First-principles data

MoO2Cl2 adsorbed on a full inhibitor layer of butylphosphonic acid (bound by BuPO3H2 + OH* → PC4H10O3* + H2O; 3.3 per nm²) on a-HfO2 slab with 6.7 surface OH per nm² (1.19 nm² cell) was studied in transition-state theory on optB88-vdW//r2SCAN+rVV10 (remark: not checked against measurements; one patch of a glass that a learned potential made; the reference layer relaxed to a lower form; with estimated vibrations), where its Arrhenius activation energy of molecular desorption at 400 °C equals 0.69 eV, its log10(k_des/s⁻¹) for molecular desorption at 250 °C equals 11.1 and its log10(k_des/s⁻¹) for molecular desorption at 400 °C equals 12.6.
An O atom (bonded to 2 In and 1 Ga; 3.45 Å from the defect) at interstitial H (charge +1; as a hydroxyl; nearest metals Zn at 2.6 Å, In at 2.6 Å, In at 2.7 Å, Ga at 3.4 Å and Ga at 3.4 Å) in amorphous InGaZnO4 (cooled at 270 K/ps) was studied in DFT (r2SCAN) (remark: such values missed their lab check; a learned potential made the glass), where its ¹⁷O NMR quadrupolar coupling parameter C_Q equals 6.19 MHz and its quadrupolar asymmetry equals 0.29.
the reaction HCl* → Cl* + H* on Mo(110) precovered with 8.0 Cl per nm² (1.12 nm² cell) was studied in rev-vdW-DF2 (remark: this method missed its lab check on clean surfaces' barriers; the layer rearranges into a higher form than its reference, and a lower one may exist; the saddle is mainly another motion than the bond's breaking), where its activation barrier relative to the adsorbed reactant equals 0.40 eV and its reverse barrier referenced to the products adsorbed separately equals 1.78 eV.
GeF(NH2)2⁺ → GeF(NH2)⁺ + NH2 (gas phase) was studied in ωB97M-V//ωB97X-D3(BJ) (remark: not checked against measurements), where its D(0 K) equals 3.84 eV.
Within CCSD(T)//ωB97X-D3(BJ), the gas-phase dissociation InH2(OEt) → InH(OEt) + H (remark: not checked against measurements) is found to have a BDE at 0 K of 2.96 eV.
the Si(OH) + H⁻ channel of DEA to gaseous SiH(OH) was studied in CCSD(T)//ωB97X-D3(BJ) (remark: not checked against measurements), where its 0 K thermochemical threshold energy equals 2.43 eV.
Copper diffusion via vacancies in hafnium carbide (HfC) (No. 225) (on Hf's site, paired with a vacancy of Hf) was studied in optB86b-vdW on r2SCAN geometries (remark: the same calculation in r2SCAN missed its lab check; a lower path may be missing), where its Q at fixed vacancy concentration equals 2.11 eV.
Within DD-PBE0 on HSE06 geometries, interstitial nitrogen in sapphire (alumina) (charge 0, spin 1/2, about C1 symmetry) is found to have a net spin magnetization summed over all Al sites of 0.04 electrons, a net spin magnetization summed over all N sites of 0.49 electrons and a net spin magnetization summed over all O sites of 0.47 electrons.